Simulation summary

compound	case	functional	remark	result
unsupported 8-cation-layer (011) slab cleaved from ferroelectric o-ZrO2 (Pca21)	polarization along c, H2O adsorbed on both sides, 5 per side per 38 Å² surface cell	LDA on r2SCAN+rVV10 geometries	not checked against measurements; includes the effect of the field from its faces' net charge	surface excess energy per unit area relative to the parent crystal and gaseous H2O at 0 K, averaged over both sides -1.312 J/m^2; E_rel w.r.t. monoclinic P21/c bulk and H2O(g) at 0 K -347.2 meV per cation
unsupported 3-cation-layer (111) slab cleaved from ferroelectric o-Hf0.5Zr0.5O2 (Pca21)	c-axis polarization, plane-by-plane Hf/Zr alternation, top and bottom each with 4 × (2 F in place of one O) per 45 Å² cell	r2SCAN+rVV10	not checked against measurements; includes the effect of the field from its faces' net charge; it may have no barrier to the lower form; only metastable	surface excess energy per unit area, averaged over the top and bottom surfaces and referenced to the crystal and free HF and H2O at 0 K -0.819 J/m^2; formation energy relative to bulk monoclinic P21/c and gas-phase HF and H2O at 0 K -348.0 meV per cation; E_sub per substitution of 2 F for one O on the pristine slab, using HF and producing H2O (negative when energetically favoured) -1.708 eV; excess energy over the most stable geometry identified for the same slab 51 meV per cation
free-standing (112) slab of tetragonal (P42/nmc) HfO2 with 8 cation layers	planes indexed in a 3.6 Å × 3.6 Å × 5.2 Å cell, no surface passivation, after in-plane cell relaxation, using pre-relaxation areas	HSE06 on r2SCAN+rVV10 geometries	not checked against measurements; the film left that phase as it relaxed, and what it became depends on the search	slab energy in excess of the bulk crystal divided by the total area of both surfaces 1.125 J/m^2; total energy relative to the bulk m-phase (P21/c) 474.0 meV per cation; absolute value of the vacuum-level discontinuity across the film 0.02 eV